First-principles data

Task: estimate the r2SCAN result for Ag2Cu5 [#12].
Answer: closest Cu–Cu contact distance 2.47 Å and distance between the nearest copper and silver atoms 2.67 Å

Task: estimate the HSE06 result for interstitial Ga (Ga_i) in Ga2CaSe4 [#70].
Answer: E(+/3+) - E_VBM 0.42 eV and E_CBM - E(+/3+) 2.61 eV

Task: estimate the r2SCAN result for the (1 2 0) surface of ordered Ba0.8Sr0.2F2 [#87] (Ba4SrF10 termination above Ba4SrF10).
Answer: shift of the outer F atoms toward the vacuum, relative to the slab midplane -0.06 Å, shift of the outer Ba atoms toward the vacuum, relative to the slab midplane -0.11 Å and shift of the outer Sr atoms toward the vacuum, relative to the slab midplane -0.27 Å

Task: estimate the r2SCAN result for the (1 1 0) surface of Pt3Ca5 [#140] (a half layer of Ca2Pt2 termination above 2 Ca).
Answer: surface formation energy 0.87 J/m^2

Q: What does r2SCAN with HSE06 band edges give for a Te antisite on the S site (Te_S) in Ga2Cu2TeS3 [#5] (site 4c at 0.25 0.28 0.75, in the growth that favours it most)?
A: The defect formation energy E^f for a mid-gap Fermi level is 0.17 eV.

Q: What does r2SCAN give for a dilute As solute in Y3Ge4 [Cmcm] (remark: it replaces Ge; with a chemical potential of -0.22 eV for the replaced atom)?
A: The ΔH_sol (elemental solute reference) is -1.26 eV.

Q: What does r2SCAN give for the (1 0 0) surface of InPt5P [#123] (Pt3P termination above Pt2In and, on the other side, Pt2In termination above Pt3P)?
A: The average surface formation energy is 1.74 J/m^2 and the isotropic part of the mean tensile surface stress is 2.4 N/m.

Q: What does r2SCAN give for the La–Ca complex (La_Hf–Ca_Hf) in monoclinic HfO2 [#14] (remark: the host may rearrange around Ca_Hf–La_Hf(-1); the host may rearrange around Ca_Hf(0))?
A: The association energy for Ca_Hf^0 + La_Hf^- → (Ca_Hf–La_Hf)^- (energy cost of separating the pair) is 0.89 eV.